Calculated properties

With r2SCAN+rVV10, we obtain for an N atom (in C2H6N; bonded to 2 C, and to Al of the surface) of the adsorbed product of the step Ti(NMe2)4 → Ti(NMe2)3* + NMe2* on bare AlN(10-10) (coverage 1.08 per nm²) (remark: the product may have lower forms) a distance from N to its nearest bonded C neighbour of 1.42 angstrom, a d_max(N–C) of 1.46 angstrom, a N–Al bond length to the surface of 1.89 angstrom and a z coordinate relative to the highest non-hydrogen atom of the slab without adsorbate of 1.9 angstrom.

With r2SCAN+rVV10, we obtain for an N atom (in C2H6N; bonded to 2 C, and to 2 W of the surface) of the adsorbed product of the step Ti(NMe2)4 → Ti(NMe2)3* + NMe2* on W(110), with half a layer of O in threefold hollows (2×1) (coverage 0.88 per nm²) (remark: the product may have lower forms) a distance from N to its nearest bonded C neighbour of 1.46 angstrom, a d_max(N–C) of 1.48 angstrom, a shortest N–W bond length to the surface of 2.14 angstrom, a d_max(N–W_surf) of 2.23 angstrom and a z coordinate relative to the highest non-hydrogen atom of the slab without adsorbate of 0.7 angstrom.

Calculations on an N atom (in C6H18HfN3; bonded to 2 C and Hf; one of 3 alike) of the adsorbed product of the step Ge-H* + Hf(NMe2)4 → Ge-Hf(NMe2)3* + HNMe2 on Ge(111), with one H on each top Ge atom (coverage 0.80 per nm²) with r2SCAN+rVV10 (remark: the product may have lower forms) yield a distance from N to its nearest bonded C neighbour of 1.44 angstrom, a d_max(N–C) of 1.45 angstrom, a bond length d(N-Hf) of 2.01 angstrom and a z coordinate relative to the highest non-hydrogen atom of the slab without adsorbate of 3.7 angstrom.